Calculated properties

* amorphous InGaZnO4 (cooled at 270 K/ps), O atom (bonded to 1 In, 1 Ga and 1 Zn; 2.52 Å from the defect) at interstitial H (charge -1; as H on metal; nearest metals In at 1.8 Å, Zn at 2.0 Å, Zn at 2.5 Å, Ga at 3.2 Å and Zn at 3.2 Å): HSE06 on r2SCAN geometries (remark: such values missed their lab check; a learned potential made the glass; usually not the lowest form at this charge; includes a lasting rearrangement of the glass) ¹⁷O QCC (C_Q) 6.39 MHz
* gaseous Zr(OiPr)3, name: triisopropoxozirconium: ωB97X-D3(BJ) distance from the zirconium centre to a ligand oxygen atom 1.933 angstrom, oxygen–zirconium–oxygen angle 120 deg